Computed values

SrPO3F [P21/c], at 600 K
functional: r2SCAN
phonon frequency below which 50% of the heat is carried: 59 cm⁻¹
phonon frequency below which 90% of the heat is carried: 527 cm⁻¹

CuSeO4 [#2], at a temperature of 300 K
functional: r2SCAN
phonon frequency below which 90% of the heat is carried: 191 cm⁻¹

MnP4O11 [P21/c], at 300 K
functional: r2SCAN+U
phonon frequency below which 50% of the heat is carried: 69 cm⁻¹
phonon frequency below which 90% of the heat is carried: 396 cm⁻¹

scandium gallium oxide Sc3Ga5O12 [#230], at a temperature of 300 K
functional: r2SCAN
phonon frequency below which 50% of the heat is carried: 58 cm⁻¹
phonon frequency below which 90% of the heat is carried: 190 cm⁻¹

copper vanadium oxide CuVO4 [#74], at a temperature of 600 K
functional: r2SCAN+rVV10
phonon frequency below which 50% of the heat is carried: 127 cm⁻¹
phonon frequency below which 90% of the heat is carried: 404 cm⁻¹

CoP2O6 [#15], at a temperature of 300 K
functional: r2SCAN+U
phonon frequency below which 90% of the heat is carried: 199 cm⁻¹

copper fluoride CuF3 [#204], at a temperature of 300 K
functional: r2SCAN
phonon frequency below which 50% of the heat is carried: 83 cm⁻¹
phonon frequency below which 90% of the heat is carried: 291 cm⁻¹

VSbO5 [#15], at a temperature of 300 K
functional: r2SCAN
phonon frequency below which 50% of the heat is carried: 75 cm⁻¹
phonon frequency below which 90% of the heat is carried: 229 cm⁻¹

cristobalite SiO2 [#92], at a temperature of 300 K
functional: r2SCAN
phonon frequency below which 50% of the heat is carried: 90 cm⁻¹
phonon frequency below which 90% of the heat is carried: 388 cm⁻¹

NZP-type CaHf4P6O24, at a temperature of 300 K
functional: r2SCAN
phonon frequency below which 50% of the heat is carried: 49 cm⁻¹
phonon frequency below which 90% of the heat is carried: 156 cm⁻¹

Al2Ca3Si3O12 [#230], at a temperature of 300 K
functional: r2SCAN
phonon frequency below which 50% of the heat is carried: 75 cm⁻¹
phonon frequency below which 90% of the heat is carried: 221 cm⁻¹

aluminate sodalite Al6Cd4O12S, at a temperature of 300 K
functional: r2SCAN
phonon frequency below which 50% of the heat is carried: 38 cm⁻¹
phonon frequency below which 90% of the heat is carried: 122 cm⁻¹

PbRbPS4 [#19], at a temperature of 300 K
functional: r2SCAN+rVV10
phonon frequency below which 50% of the heat is carried: 23 cm⁻¹
phonon frequency below which 90% of the heat is carried: 150 cm⁻¹

GeSi2O6 [#15], at a temperature of 600 K
functional: r2SCAN
phonon frequency below which 50% of the heat is carried: 97 cm⁻¹
phonon frequency below which 90% of the heat is carried: 388 cm⁻¹

TiGeO4 [#14], at a temperature of 300 K
functional: r2SCAN
phonon frequency below which 50% of the heat is carried: 143 cm⁻¹
phonon frequency below which 90% of the heat is carried: 319 cm⁻¹

BaSi2O5 [C2/c], at 300 K
functional: r2SCAN
phonon frequency below which 50% of the heat is carried: 109 cm⁻¹